Calculated properties

Calculations on the fluorite-type UN₂(111) surface (d_slab = 18.1 Å) with rSCAN yield an ionisation energy of 5.68 eV.
Calculations on Ir_{Ru} (next to 3 Sb and 6 U) in URuSb (No. 189) (1 out of 9) with DFT-PBEsol yield a substitutional energy of -0.29 eV.
Calculations on Sn_{V} in VWTaC₃ (No. 156) (1 out of 4) with DFT-r2SCAN yield a substitutional energy of 5.41 eV.
Calculations on BaPtGa₃ (No. 107) with r2SCAN+D3(BJ)+SOC yield a DOS near E_F (about ±0.2 eV) of 0.461 states/eV per atom.
Calculations on TaW₄ (No. 87) with EAM (force field) yield a mean atomic volume of 16.2 Å³/atom.
With DFT-r2SCAN, we obtain for the Ca₃Mg₂In₃(010) surface (No. 71) (d_slab = 12.3 Å) a DOS near E_F (about ±0.2 eV) of 0.576 states/eV per atom.
With EAM (force field), we obtain for the Pt₄Pd₃(100) surface (No. 71) (d_slab = 4.1 Å) a surface formation energy of 2.36 J/m2.
Calculations on the Li₂CaAg₂P₂(101̄1) surface (No. 166) (d_slab = 10.9 Å) with AM05 (remark: doubtful: it includes the strain energy of another functional's geometry) yield a surface formation energy of 1.12 J/m2.
With DFT-HSE06, we obtain for ordered Zn₀.₂Cd₀.₈Se₀.₈S₀.₂ (No. 82) a median ħω of optical transitions of 6.355 eV and an enthalpy of mixing ΔH_mix from the I4̄ end members ZnCd₄Se₅ and ZnCd₄S₅ of 2.307 meV per atom.
Calculations on the FeRh₂In(110) surface (No. 225) (d_slab = 6.5 Å) with DFT-HSE06 yield a theoretical E_gap of 0.00 eV.
With DFT-r2SCAN, we obtain for neutral V_{Ba} in orthorhombic BaTiO₃ (30-site supercell) a total spin magnetic moment of the cell of 2 μB and a maximum local spin moment of 0.404 μB.
With r2SCAN+D3(BJ), we obtain for Hg_{In} (site 3 of 6) in a sheet of ordered In₀.₇₅Ga₀.₂₅Te₀.₁₂₅Se₀.₈₇₅ (1 out of 12) a CBM depth below vacuum of 5.66 eV.
With DFT-r2SCAN, we obtain for N substituting for O in Zr3Al2O (P4132) (1 in 4) an a of 7.372 Å, an avg. dopant–NN distance (6 neighbors) of 2.284 Å and a volume change per atom of 0.175 %.
With DFT-HSE06, we obtain for Bi_{Sn} in SnSi₅C₆ (No. 115) (1 out of 4) (remark: doubtful: it includes the strain energy of another functional's geometry) a substitutional energy of 3.51 eV.
Calculations on the (001) surface of Ta3Mo (P21/m) (11.0 Å film) with r2SCAN+SOC (remark: doubtful: it includes the strain energy of another functional's geometry) yield a surface formation energy of 2.98 J/m2.
Calculations on the Bi₂OSF₂(110) surface (No. 26) (d_slab = 6.9 Å) with DFT-r2SCAN yield an ionisation energy of 6.69 eV.